Simulation summary

| compound | system | theory | remark | result |
|---|---|---|---|---|
| initially bare Si0.5Ge0.5(100), with buckled dimers (p(2×2)), after adsorbing 6.5 Cl per nm² | reaction HCl(g) → Cl(surface) + 1/2 H2(g), 1.23 nm² cell | HSE06//r2SCAN+rVV10 | r2SCAN+rVV10 missed its lab check on metals; one random arrangement of the alloy | avg. reaction energy, zero to current coverage -1.36 eV |
| Br/W(110) with 1.2 Br atoms nm⁻² adsorbed on the originally clean surface | reaction HBr(g) → Br(surface) + 1/2 H2(g), 0.85 nm² supercell | rev-vdW-DF2//r2SCAN+rVV10 | r2SCAN+rVV10 missed its lab check | avg. reaction energy, zero to current coverage -2.19 eV |
| initially bare 4H-SiC(11-20) after adsorption of 1.9 I per nm² | reaction I(g) → I(surface), 1.07 nm² supercell | HSE06//r2SCAN+rVV10 | r2SCAN+rVV10 missed its lab check on metals | avg. reaction energy, zero to current coverage -2.32 eV |
| initially clean Ge(100)-p(2×2) with buckled dimers after adsorption of 12.5 S atoms per nm² | reaction S(g) → S(surface), 1.28 nm² supercell | HSE06//r2SCAN+rVV10 | r2SCAN+rVV10 missed its lab check on metals; a rebuilt layer, which a real surface needn't reach | avg. reaction energy, zero to current coverage -3.76 eV |
| initially unpassivated GaAs(110) with fluorine adsorbed to an areal density of 5.9 atoms/nm² | reaction HF(g) → F(surface) + 1/2 H2(g), 1.35 nm² supercell | rev-vdW-DF2//r2SCAN+rVV10 | r2SCAN+rVV10 missed its lab check on metals; a rebuilt layer, which a real surface needn't reach | avg. reaction energy, zero to current coverage -0.70 eV |
| S/Nb(110) with 1.1 S atoms nm⁻² adsorbed on the originally clean surface | reaction S(g) → S(surface), 0.92 nm² supercell | RPBE//r2SCAN+rVV10 | r2SCAN+rVV10 missed its lab check | avg. reaction energy, zero to current coverage -6.05 eV |
| AlN (0001) slab carrying 0.75 F per top Al plus 4.0 adsorbed HF per nm² | reaction HF(g) → HF(surface, split or whole), 1.00 nm² supercell | rev-vdW-DF2//r2SCAN+rVV10 | not checked against measurements; a rebuilt layer, which a real surface needn't reach; the polar slab has an unscreened field | avg. reaction energy, zero to current coverage -2.04 eV; average reaction energy from 2.0 per nm² to this coverage -2.23 eV |
| fluorinated monoclinic ZrO2(001) surface bearing 7.5 bridging F/nm², after 1.9 O/nm² were each substituted by 2 F | reaction O(surface) + 2 HF(g) → 2 F(surface) + H2O(g), 1.07 nm² supercell | RPBE//r2SCAN+rVV10 | not checked against measurements; a rebuilt layer, which a real surface needn't reach | avg. reaction energy, zero to current coverage -1.25 eV; average reaction energy from 0.9 per nm² to this coverage -1.22 eV |
| initially bare α-MoO3(010), after adsorbing 7.0 HBr per nm² | reaction HBr(g) → HBr(surface, split or whole), 1.29 nm² cell | rev-vdW-DF2//r2SCAN+rVV10 | not checked against measurements; a rebuilt layer, which a real surface needn't reach; the slab may be too thin | avg. reaction energy, zero to current coverage -0.49 eV; average reaction energy from 5.4 per nm² to this coverage -0.76 eV |
| initially unpassivated ZrN(100) with sulfur adsorbed to an areal density of 4.8 atoms/nm² | reaction H2S(g) → S(surface) + H2(g), 0.84 nm² supercell | rev-vdW-DF2//r2SCAN+rVV10 | not checked against measurements; a rebuilt layer, which a real surface needn't reach | avg. reaction energy, zero to current coverage -1.34 eV |
| initially bare tetragonal SrTiO3(001), SrO-ended, after replacing 5.0 O per nm² by S | reaction O(surface) + 1/2 S2(g) → S(surface) + 1/2 O2(g), 1.21 nm² supercell | RPBE//r2SCAN+rVV10 | not checked against measurements | avg. reaction energy, zero to current coverage 1.00 eV |
| H/Rh(100) with 10.5 H atoms nm⁻² adsorbed on the originally clean surface | reaction 1/2 H2(g) → H(surface), 1.15 nm² supercell | RPBE//r2SCAN+rVV10 | r2SCAN+rVV10 missed its lab check; r2SCAN+rVV10's magnetism here may be an artefact | avg. reaction energy, zero to current coverage -0.34 eV; average reaction energy from 7.0 per nm² to this coverage -0.30 eV |
| F/Si(111), coverage 10.4 F nm⁻², adsorbed on the clean 2×2 adatom/rest-atom reconstruction | reaction HF(g) → F(surface) + 1/2 H2(g), 1.53 nm² supercell | HSE06//r2SCAN+rVV10 | r2SCAN+rVV10 missed its lab check on metals; a rebuilt layer, which a real surface needn't reach | avg. reaction energy, zero to current coverage -1.70 eV |
| O-precovered Ir(111)-(2×2) (¼ ML, fcc hollows) after F uptake of 23.6 per nm² | reaction F(g) → F(surface), 1.02 nm² supercell | r2SCAN+rVV10 | this method missed its lab check; a rebuilt layer, which a real surface needn't reach | avg. reaction energy, zero to current coverage -2.98 eV |
| initially bare Mo(100), after adsorbing 2.5 Br per nm² | reaction 1/2 Br2(g) → Br(surface), 0.79 nm² cell | rev-vdW-DF2//r2SCAN+rVV10 | r2SCAN+rVV10 missed its lab check; r2SCAN+rVV10's magnetism here may be an artefact | avg. reaction energy, zero to current coverage -3.04 eV; average reaction energy from 1.3 per nm² to this coverage -3.12 eV |
| initially pristine α-Al2O3(1-102) after substitution of 2 F for each of 6.6 O atoms per nm² | reaction O(surface) + 2 HF(g) → 2 F(surface) + H2O(g), 1.22 nm² supercell | RPBE//r2SCAN+rVV10 | not checked against measurements; a rebuilt layer, which a real surface needn't reach | avg. reaction energy, zero to current coverage -1.81 eV; average reaction energy from 4.1 per nm² to this coverage -1.67 eV |
| Cl/Ta(110) with 3.3 Cl atoms nm⁻² adsorbed on the originally clean surface | reaction 1/2 Cl2(g) → Cl(surface), 0.92 nm² supercell | RPBE//r2SCAN+rVV10 | r2SCAN+rVV10 missed its lab check | avg. reaction energy, zero to current coverage -2.97 eV; average reaction energy from 1.1 per nm² to this coverage -3.00 eV |
| S/Al(100) with 0.8 S atoms nm⁻² adsorbed on the originally clean surface | reaction S(g) → S(surface), 1.27 nm² supercell | r2SCAN+rVV10 | this method missed its lab check | avg. reaction energy, zero to current coverage -4.85 eV |
| initially bare α-quartz SiO2(0001), closed by siloxane bridges, after replacing 2.8 O per nm² by 2 Cl each | reaction O(surface) + 2 HCl(g) → 2 Cl(surface) + H2O(g), 1.44 nm² cell | RPBE//r2SCAN+rVV10 | not checked against measurements; a rebuilt layer, which a real surface needn't reach | avg. reaction energy, zero to current coverage -0.33 eV; average reaction energy from 1.4 per nm² to this coverage -0.48 eV |
| O/Ag(100) with 6.0 O atoms nm⁻² adsorbed on the originally clean surface | reaction O(g) → O(surface), 1.33 nm² supercell | r2SCAN+rVV10 | this method missed its lab check | avg. reaction energy, zero to current coverage -3.68 eV |
| rearranged form of bare C54-TiSi2(001), after adsorbing 3.8 N per nm² | reaction 1/2 N2(g) → N(surface), 1.57 nm² cell | RPBE//r2SCAN+rVV10 | not checked against measurements; a rebuilt layer, which a real surface needn't reach | avg. reaction energy, zero to current coverage -1.05 eV; average reaction energy from 0.6 per nm² to this coverage -1.07 eV |
| initially bare NbN(100), after replacing 2.6 N per nm² by 3 Cl each | reaction N(surface) + 3 HCl(g) → 3 Cl(surface) + NH3(g), 0.78 nm² cell | rev-vdW-DF2//r2SCAN+rVV10 | not checked against measurements | avg. reaction energy, zero to current coverage -3.19 eV; average reaction energy from 1.3 per nm² to this coverage -2.88 eV |
| restructured clean β-Ga2O3(010) after a surface hydrogen uptake of 20.4 atoms nm⁻² | reaction 1/2 H2(g) → H(surface), 1.37 nm² supercell | HSE06//r2SCAN+rVV10 | not checked against measurements; a rebuilt layer, which a real surface needn't reach | average reaction energy from 14.6 per nm² to this coverage 0.17 eV |
| cubic-phase TaN (100) surface, bare before adsorption, with 7.8 × 10¹⁴ F atoms/cm² adsorbed | reaction HF(g) → F(surface) + 1/2 H2(g), 0.77 nm² supercell | rev-vdW-DF2//r2SCAN+rVV10 | not checked against measurements; r2SCAN+rVV10's magnetism here may be an artefact; the starting surface has a lower form | avg. reaction energy, zero to current coverage -1.75 eV |
| H-adsorbed rutile SnO2(110), 4.7 H nm⁻², from the bare surface | reaction H(g) → H(surface), 1.29 nm² supercell | rev-vdW-DF2//r2SCAN+rVV10 | not checked against measurements; a rebuilt layer, which a real surface needn't reach; electrons probably enter the slab's conduction band, so it's sensitive to the cell and method; sensitive to the slab's thickness | avg. reaction energy, zero to current coverage -3.33 eV |
| initially bare bixbyite Y2O3(111), after replacing 4.6 O per nm² by 2 Br each | reaction O(surface) + 2 HBr(g) → 2 Br(surface) + H2O(g), 1.94 nm² cell | RPA@PBEsol//r2SCAN+rVV10 | not checked against measurements; a rebuilt layer, which a real surface needn't reach | avg. reaction energy, zero to current coverage -2.44 eV |
| hexagonal La2O3(0001) with 11.6 HCl nm⁻² adsorbed on the initially clean surface | reaction HCl(g) → HCl(surface, split or whole), 1.20 nm² supercell | HSE06//r2SCAN+rVV10 | not checked against measurements; a rebuilt layer, which a real surface needn't reach | avg. reaction energy, zero to current coverage -1.87 eV; average reaction energy from 7.5 per nm² to this coverage -1.46 eV |
| hydroxylated monoclinic HfO2(001) surface bearing 7.6 bridging OH/nm², after 3.8 OH/nm² were substituted by Br | reaction OH(surface) + HBr(g) → Br(surface) + H2O(g), 1.05 nm² supercell | HSE06//r2SCAN+rVV10 | not checked against measurements | average reaction energy from 1.9 per nm² to this coverage 0.11 eV |
| restructured bare (0001)-oriented beta-Si3N4 surface after exchanging 4.0 × 10¹⁴ N atoms/cm² for 3 Br apiece | reaction N(surface) + 3/2 Br2(g) → 3 Br(surface) + 1/2 N2(g), 1.50 nm² supercell | HSE06//r2SCAN+rVV10 | not checked against measurements; a rebuilt layer, which a real surface needn't reach; its edge-sharing tetrahedra may be unusually reactive | avg. reaction energy, zero to current coverage -3.19 eV |
| diamond(100)-(2×1), with one H on each dimer atom, after replacing 11.9 H per nm² by F | reaction H(surface) + 1/2 F2(g) → F(surface) + 1/2 H2(g), 1.01 nm² supercell | r2SCAN+rVV10 | this method missed its lab check on metals | avg. reaction energy, zero to current coverage -1.92 eV |
| initially unpassivated TiN(100) with iodine adsorbed to an areal density of 8.4 atoms/nm² | reaction 1/2 I2(g) → I(surface), 0.71 nm² supercell | rev-vdW-DF2//r2SCAN+rVV10 | not checked against measurements | avg. reaction energy, zero to current coverage -1.20 eV; average reaction energy from 5.6 per nm² to this coverage -0.45 eV |
| hydroxyl-covered MgO(111) with a starting bridging OH coverage of 13.1 nm⁻², after ligand exchange of 9.8 OH per nm² for Cl | reaction OH(surface) + HCl(g) → Cl(surface) + H2O(g), 0.92 nm² supercell | RPBE//r2SCAN+rVV10 | not checked against measurements; a rebuilt layer, which a real surface needn't reach | avg. reaction energy, zero to current coverage 0.12 eV; average reaction energy from 6.6 per nm² to this coverage -0.21 eV |